| crystal | space group | method | result |
|---|---|---|---|
| Y2MnCoGe2C | Cm | DFT-r2SCAN | occupied Ge 4s band center relative to the Fermi level -9.09 eV; 4p-projected electron count per Ge site in the occupied bands 3.1; occupied Ge 4p band center relative to the Fermi level -3.05 eV; 2p-projected electron count per C site in the occupied bands 3.3; occupied C 2p band center relative to the Fermi level -3.58 eV |
| AmCdBi2 | I4/mmm | r²SCAN+rVV10 | occupied Bi 6s band center relative to the Fermi level -11.13 eV; 6p-projected electron count per Bi site in the occupied bands 3.4; occupied Bi 6p band center relative to the Fermi level -2.76 eV |
| Sr3La3ScTe8 | R-3m | r²SCAN+rVV10 | occupied Te 5s band center relative to the Fermi level -11.88 eV; 5p-projected electron count per Te site in the occupied bands 4.8; occupied Te 5p band center relative to the Fermi level -3.52 eV |
| Y4Te3Se | Cmmm | r²SCAN+rVV10 | occupied Se 4p band center relative to the Fermi level -5.42 eV |
| La6Bi2SbTe3 | C2/m | r²SCAN+rVV10 | occupied Te 5s band center relative to the Fermi level -12.14 eV; 5p-projected electron count per Te site in the occupied bands 4.4; occupied Te 5p band center relative to the Fermi level -3.92 eV |
| Sc6AsP5 | C2/m | DFT-r2SCAN | occupied P 3p band center relative to the Fermi level -2.60 eV |
| YNi2Te3 | P21/m | DFT-r2SCAN | occupied Te 5p band center relative to the Fermi level -3.24 eV |
| MAX-phase Hf2GeC | - | DFT-r2SCAN | occupied C 2p band center relative to the Fermi level -3.77 eV |
| La3SnSb2 | Immm | r²SCAN+rVV10 | occupied Sn 5p band center relative to the Fermi level -0.84 eV; 5s-projected electron count per Sb site in the occupied bands 1.5; occupied Sb 5s band center relative to the Fermi level -8.37 eV; 5p-projected electron count per Sb site in the occupied bands 3.8; occupied Sb 5p band center relative to the Fermi level -1.58 eV |
| CuSn4S8 | F-43m | DFT-r2SCAN | occupied S 3p band center relative to the Fermi level -4.08 eV |
| La6GeAs5 | C2/m | r²SCAN+rVV10 | occupied Ge 4p band center relative to the Fermi level -0.61 eV; 4s-projected electron count per As site in the occupied bands 1.6; occupied As 4s band center relative to the Fermi level -9.47 eV; 4p-projected electron count per As site in the occupied bands 3.9; occupied As 4p band center relative to the Fermi level -1.52 eV |
| CaSnSb2 | I4/mcm | r²SCAN+rVV10 | occupied Sb 5p band center relative to the Fermi level -2.40 eV |